First-principles data

Task: estimate the DD-PBE0 on HSE06 geometries result for Hf-site W adjacent to Hf-site Mg in monoclinic hafnia (P21/c) (charge state -1, total spin 1/2, approximate point group C1).
Answer: integrated spin density summed over all Hf sites 0.03 electrons, integrated spin density summed over all Mg sites 0.00 electrons, integrated spin density summed over all O sites 0.21 electrons and integrated spin density summed over all W sites 0.75 electrons

Task: estimate the HSE06 hybrid DFT result for Hf-site Ta adjacent to Hf-site Mg in HZO (Pc) (ferroelectric orthorhombic phase with alternating (001) planes of Hf and Zr, q = -2, S = 1/2, near-C1 symmetry).
Answer: integrated spin density summed over all Hf sites 0.01 electrons, integrated spin density summed over all Mg sites 0.00 electrons, integrated spin density summed over all O sites 0.23 electrons, integrated spin density summed over all Ta sites 0.69 electrons and integrated spin density summed over all Zr sites 0.07 electrons